{"formula": "gaseous TiF(OH)3", "case": "name: fluorotrihydroxotitanium", "xc": "ωB97M-V without VV10//ωB97X-D3(BJ)", "remark": "not checked against measurements", "isotropic static electronic polarizability [Å³]": 7.18}
{"formula": "Sn on In's site near the interface of amorphous Al2O3 on bixbyite In2O3(001)", "case": "6.6 Å into the bixbyite In2O3 from interface 1", "xc": "TASK", "remark": "one site in one model; shallow levels aren't counted", "stable charge state across the band gap of bixbyite In2O3 [e]": 1}
{"formula": "Mn at the coincidence interface of Cu(111) with N-terminated wurtzite AlN(000-1)", "case": "most stable site, one solute atom per 0.72 nm², matched at 13:9 surface cells, rotated by 13.9°, AlN strained by -2.2% and -2.2%", "xc": "r2SCAN", "remark": "an idealized interface, with no sites tried inside the AlN", "nearest N neighbour distance from the Mn solute [angstrom]": 2.24, "nearest Cu neighbour distance from the Mn solute [angstrom]": 2.53, "nearest Al neighbour distance from the Mn solute [angstrom]": 2.77, "net atomic charge of the Mn solute (Bader) [e]": 1.07, "magnetic moment of the Mn solute (Hirshfeld) [μB]": 4.18, "atomic volume of the Mn solute (Voronoi) [Å³]": 13.1}
{"formula": "YCoAl2", "sg": "Cmcm", "case": "r2SCAN structure, axes a < c < b", "xc": "r2SCAN", "Fermi velocity averaged over the Fermi surface [×10⁵ m/s]": 3.71}
{"formula": "phosphosilicate glass with one P to eight Si (modelled as Si32P4O74)", "case": "one NO molecule, at one cell's bottleneck, in a ring of 7 Si, 2 P and 9 O atoms, centred 1.5 Å from the nearest atom of the undisturbed glass, closest contact N to O 2.16 Å, at the transition state", "xc": "r²SCAN+rVV10", "remark": "the glass is a bond-switching model; the search can miss sites where the gas takes an electron or reacts", "largest harmonic wavenumber of the guest species with the host immobilized [cm⁻¹]": 1870, "2nd highest guest harmonic frequency in the frozen-host approximation [cm⁻¹]": 320, "guest harm. vib. freq. (3rd highest, glass fixed) [cm⁻¹]": 270, "4th highest guest harmonic frequency in the frozen-host approximation [cm⁻¹]": 200, "5th highest guest harmonic frequency in the frozen-host approximation [cm⁻¹]": 160}
{"formula": "POCl⁻ formation by electron attachment to gas-phase POCl2 with loss of a neutral chlorine atom", "xc": "PBE0-D3(BJ)//ωB97X-D3(BJ)", "remark": "not checked against measurements", "thermochemical threshold at 0 K [eV]": 0.42}
{"formula": "bare RuAl(110)", "case": "S atom (in F3S; bonded to 3 F, and to Ru of the surface) of reacted SF6 (split into F3S (on Ru), 2 × F (on Al and Ru) and F (on Al)), coverage 1.00 per nm²", "xc": "r²SCAN ΔSCF on r²SCAN+rVV10 geometries", "remark": "not checked against measurements; other products may be lower", "S 2p3/2 BE shift from S with 6 bonded F neighbors in SF6 vapor (WF of the adsorbate-free surface added) [eV]": -8.28, "initial-state S 2p3/2 binding energy shift (vs. S bound to 6 F in gaseous SF6, work function of the adsorbate-free surface added) [eV]": -4.04, "S 2p3/2 binding-energy shift due to final-state effects, relative to sulfur bonded to 6 fluorine atoms in gaseous SF6, after adding the work function of the surface without adsorbates [eV]": -4.24}
{"formula": "NH3 attack on Si(OH)3-OH in water with cleavage of the Si-O bond", "case": "3 further explicit waters, etchant at 1 mol/L, associative path", "xc": "LC-ωPBE-D3(BJ)/SMD//B3LYP-D4", "remark": "this method missed its lab check; the change with temperature is unreliable", "log10 k (Eyring, per bond, k in s⁻¹, 80 °C, 1 M etchant)": -5.0}
{"formula": "polar dissociation of an isolated TiF4(OH2) molecule to TiF4⁻ and H2O⁺ by electron impact", "xc": "PBE0-D3(BJ)//ωB97X-D3(BJ)", "remark": "not checked against measurements", "thermochemical threshold at 0 K [eV]": 11.27}
{"formula": "gaseous SbCl5⁻", "case": "doublet, anion of: antimony pentachloride", "xc": "ωB97X-D3(BJ)", "net atomic charge of antimony in the Hirshfeld scheme [e]": 0.43, "least positive Hirshfeld partial charge among the chlorine atoms [e]": -0.31, "max. Hirshfeld charge on one Cl atom [e]": -0.20, "Hirshfeld Nα − Nβ for the Sb atom": 0.30, "minimum stockholder (Hirshfeld) spin population at an individual Cl atom": 0.02, "maximum Hirshfeld spin population ρs(Cl)": 0.17}
{"formula": "amorphous InGaZnO4 (cooled at 270 K/ps)", "case": "O atom (bonded to 2 In and 2 Zn; to 2 In and 1 Zn without the defect; 3.38 Å from the defect) at an O vacancy (charge 0; the missing O was bonded to 1 In, 1 Ga and 2 Zn; nearest metals In at 1.6 Å, Zn at 1.8 Å, Ga at 2.3 Å, Zn at 2.8 Å and Ga at 3.4 Å)", "xc": "LAK on r²SCAN geometries", "remark": "such values missed their lab check; a learned potential made the glass", "C_Q (e²qQ/h) of ¹⁷O [MHz]": 2.72}
{"formula": "(OH + H)/Si(100)-(2×1) (one pair per dimer, all OH on one side of the row)", "case": "Zr atom (bonded to 4 Cl, and to 2 O of the surface) of intact adsorbed ZrCl4, coverage 0.85 per nm²", "xc": "HSE06 ΔSCF on r²SCAN+rVV10 geometries", "remark": "its lab check passed, but had no case like this; its calibration, in a metal, may not carry over; less sure, as electrons probably drifted into a level that the hole pulls down; less sure for a transition metal in a compound", "Zr 3d5/2 XPS binding energy referred to the vacuum level of the surface before adsorption and calibrated to a single measured peak [eV]": 186.72}
{"formula": "electron-induced loss of a singly charged iodine cation from gas-phase InFI2 leaving neutral InFI and 2 free electrons", "xc": "ωB97M-V//ωB97X-D3(BJ)", "remark": "not checked against measurements", "thermochemical threshold at 0 K [eV]": 12.82}
{"formula": "AlH3Cl* → AlH2Cl* + H* on Al/Ir-terminated IrAl(110)", "xc": "optB88-vdW//rev-vdW-DF2", "remark": "the same calculation in rev-vdW-DF2 missed its lab check; a bond is so stretched that an adsorbate may be little more than its pieces; the barrier may be too low, as DFT didn't follow the whole path", "intrinsic activation energy of the surface step, from the adsorbed reactant [eV]": 0.24}
{"formula": "polar orthorhombic (Pca21) Hf0.5Zr0.5O2 with Ti on 6.25% of the cation sites", "case": "clamped to the polar phase's (001) plane at +1% biaxial strain, in its own lowest orientation, one quasi-random Hf15Zr15Ti2O64 cell", "xc": "r²SCAN+rVV10", "average Bader charge of Ti [e]": 2.36, "average Bader charge of Hf [e]": 2.73, "average Bader charge of Zr [e]": 2.69, "average Bader charge of O [e]": -1.34}
{"formula": "a-GaZnO (Ga:Zn = 1:1)", "case": "O atom (of those within 4 Å) whose 1s level changes most at interstitial H (charge -1)", "xc": "r²SCAN ΔSCF", "remark": "not checked against measurements; a learned potential made the glass; some sites include a lasting rearrangement of the glass; most sites probably have a lower form", "O 1s ΔBE spread (1σ over 8 sites) [eV]": 0.37}